DFT results

- lutetium oxybromide (space group R-3m), isolated sheet, 2-layer-thick film: optB88-vdW cleavage energy 0.31 J/m2
- Bi$_2$InSe$_4$ (space group R-3m), isolated sheet, 2-layer-thick film: rVV10 cleavage energy 0.43 J/m2
- CuSO4 (space group P21/m), sheet, 3 layers: PET-OMat-S+D3(BJ) (machine-learned potential) (remark: not the ground state) cleavage energy 0.31 J/m2
- TiZrHf$_2$Se$_8$ (space group C2/m), isolated sheet, 3-layer-thick film: PET-OMAD-S+D3(BJ) (machine-learned potential) cleavage energy 0.82 J/m2
- P$_2$WO$_8$ (space group P-3m1), isolated sheet, thickness 1 layer: rVV10 cleavage energy 0.80 J/m2
- Bi$_3$SbGa$_2$Te$_9$ (space group Cm), isolated sheet, 2-layer-thick film: r2SCAN+rVV10 cleavage energy 0.29 J/m2
- ZrHf$_2$Se$_6$ (space group C2/m), isolated sheet, 2-layer-thick film: PET-OMAD-S+D3(BJ) (machine-learned potential) cleavage energy 0.77 J/m2
- titanium dichloride (space group R3m), isolated sheet, 3-layer-thick film: r2SCAN+rVV10 cleavage energy 0.29 J/m2
- Na2HfI6 (space group R-3), sheet, 2 layers: PET-OMat-S+D3(BJ) (machine-learned potential) cleavage energy 0.22 J/m2
- platinum diselenide (space group R-3m), isolated sheet, thickness 1 layer: rev-vdW-DF2 cleavage energy 0.30 J/m2
- ZnSbI (space group Cmcm), isolated sheet, 2-layer-thick film: PET-OMAD-S+D3(BJ) (machine-learned potential) cleavage energy 0.39 J/m2
- In2PbF4 (space group I4/mmm), sheet, 4 layers: DFT-LDA cleavage energy 0.48 J/m2